{"compound": "K2Pb2S3", "space_group": "C2/c", "method": "r2SCAN meta-GGA", "heat of formation [eV atom⁻¹]": -0.98}
{"compound": "Na3Au3Bi2", "space_group": "P-3m1", "method": "r2SCAN meta-GGA", "heat of formation [eV atom⁻¹]": -0.18}
{"compound": "PtSrH₄", "space_group": "P4/mmm", "method": "r2SCAN meta-GGA", "heat of formation [eV atom⁻¹]": -0.45}
{"compound": "HfLu₂Rb₂O₆", "space_group": "C2/m", "method": "r2SCAN+rVV10", "heat of formation [eV atom⁻¹]": -3.25}